DFT results

We ran RPBE on rescaled rev-vdW-DF2 geometries on one S atom replacing one Si atom 4.4 Å under the Si-terminated (112) face of MoSi₂ in its tetragonal form (remark: the same calculation in rev-vdW-DF2 missed its lab check on pure metals) and found that its formation energy of substitutional S on the Si site relative to H₂S(g) − H₂(g) and Si(s) is 1.44 eV.
When a single Cl-for-Ti substitution 2.8 Å deep in the Si/Ti-terminated C54-TiSi₂(131) slab (axes a < b < c, Cl relaxes off the site) is calculated with rev-vdW-DF2 (remark: this method missed its lab check on pure metals; metastable, as a structure with a displaced host atom lies over 1 eV lower), the ΔE for host + HCl(g) → host with Cl replacing one Ti + ½ H₂(g) + Ti(s) is 4.67 eV.
We ran rev-vdW-DF2 on Ru substituting for one Mo atom in the outermost plane of stepped Mo(321) (remark: this method missed its lab check on pure metals) and found that its Ru_Mo defect formation energy with chemical potentials from solid Ru and solid Mo is -0.21 eV and its impurity segregation energy, E(this site) − E(same site type 4.0 Å deep) is -0.73 eV.